cubic Ba2SmReO6 (Fm-3m, no. 225), (111) surface, top layer Ba, then 3 O / DFT-r2SCAN / vacuum work function: 2.33 eV
triclinic PdNF (P-1, no. 2), (101) surface, top layer F, then Pd / r2SCAN+rVV10 / change in distance of the outermost F atoms from the slab midplane on relaxation: -0.34 Å
orthorhombic CuMgVO4 (Cmcm, no. 63), point defect Mg(V) / r2SCAN with HSE06 band edges (remark: further charges may be stable) / number of unpaired electrons in the 0 charge state: 1 / number of unpaired electrons in the -1 charge state: 2 / number of unpaired electrons in the -2 charge state: 1 / number of unpaired electrons in the -3 charge state: 0.00
orthorhombic BaAu2SnS4 (C2221, no. 20), (001) surface, top layer half a layer of Ba, then S / r2SCAN+rVV10 / change in distance of the outermost Ba atoms from the slab midplane on relaxation: -0.59 Å
HfO2, O diffusion via vacancies, monoclinic, doubly positive / DFT-HSE06 (remark: not checked against measurements) / migration barrier for a nearest-neighbor hop of 2.53 Å: 0.80 eV
orthorhombic SbO(AsO4) (P212121, no. 19), point defect Mo(As), at the allowed chemical potentials that minimize its formation energy / r2SCAN with HSE06 band edges (remark: further charges may be stable) / defect formation energy at mid-gap: -0.25 eV
rhombohedral BiSb3Te6 (R-3m, no. 166), point defect Bi(Sb), at the allowed chemical potentials that minimize its formation energy / r2SCAN+rVV10 with HSE06 band edges / formation energy at the VBM for charge state 0: 0.00 eV
tetragonal BeGeSb2 (I-42d, no. 122), (101) surface, top layer half a layer of Sb, then Be / r2SCAN+rVV10 / surface energy: 0.92 J/m²
Zn2SeS (P3m1), N on Se's site, in the growth that favours it most / r2SCAN with HSE06 band edges / defect formation energy at mid-gap: 1.42 eV
orthorhombic Ba3SnO (Imma, no. 74), (101) surface, top layer half a layer of Ba, then Ba2O2 and, on the other side, top layer half a layer of Ba, then Ba2Sn2 / r2SCAN+rVV10 / average surface energy of the two slab faces: 0.80 J/m² / isotropic part of the mean tensile surface stress: 0.6 N/m
monoclinic Mg4SnSe6 (Cc, no. 9), point defect N(Se), site 4a: 0.34 0.22 0.54 / r2SCAN+rVV10 with HSE06 band edges / charge-state transition level (+/0) referenced to the VBM: 0.74 eV / charge-state transition level (+/0) under the CBM: 1.94 eV / charge-state transition level (0/-) referenced to the VBM: 0.87 eV / charge-state transition level (0/-) under the CBM: 1.81 eV
cubic InCr2Se4 (Fd-3m, no. 227), (111) surface, top layer Cr, then In and, on the other side, top layer In, then 3 Se / DFT-r2SCAN / average surface energy of the two slab faces: 0.46 J/m² / isotropic part of the mean tensile surface stress: 0.8 N/m